- WTiS2Te2 (P3m1): r²SCAN+rVV10 total DOS at the Fermi energy 0.398 states/eV per atom
- Zn₄ZrP₂As₂ (No. 123): PBEsol lowest q = 0 optical phonon frequency ν_opt (minus sign if imaginary) 39.77 cm^-1
- Be₅ZnO₆ (No. 8): r2SCAN calculated lowest direct bandgap 5.294 eV
- VPt2Se4Te2 (C2/m), +1.6% uniaxial strain along [010], other dimensions held: PBE+D3(BJ) net magnetic moment μ 0.19 μ_B/atom
- ZrC (No. 186), -1% biaxial strain parallel to (0001): PBEsol (remark: doubtful) calculated lowest direct bandgap 0.677 eV
- CoAgCu3 (I4mm): PBEsol lattice constant a 2.608 Å, lattice constant c 18.05 Å, mass per unit volume 9.665 g/cm³, ⟨dNN⟩ 2.513 Å, shortest Ag nearest-neighbour distance 2.608 Å, longest center-to-vertex distance in the Ag coordination polyhedron 2.725 Å
- VPtTe₄ (No. 10), +4.5% shear deformation between [100] and [010]: optB88-vdW net magnetic moment μ 0.27 μ_B/atom
- Sc2SeTe2, sheet: PBE average in-plane Young's modulus of the sheet 69.85 N/m
- WVSeTe₃ (No. 156), +2.4% biaxial strain in (0001), no Poisson relaxation: LDA net magnetic moment μ 0.13 μ_B/atom
- Ca₂FeSbO₆ (No. 11): PBE (remark: not the ground state) net magnetic moment μ 0.47 μ_B/atom
- InGa2B2P5 (I-4m2), +1% biaxial strain in the (001) plane, other dimensions held: rev-vdW-DF2 calculated electronic band gap 0.49 eV
- PbRu3O8 (Cmmm): PBE atomic volume 11.6 A^3/atom
- ZrSi₅N₈ (No. 82): r2SCAN (remark: doubtful: it includes the strain energy of another functional's geometry) formation enthalpy -1.13 eV per atom
- CoSe₂ (No. 205), lattice fixed to that of CoTe₂: HSE06 net magnetic moment μ 0.33 μ_B/atom
- Zn₂Al₅ (No. 12), -3% biaxial strain parallel to (001): r2SCAN atomic volume 15.4 A^3/atom
- In₂Ga₂P₃As (No. 160): HSE06 calculated electronic band gap 0.96 eV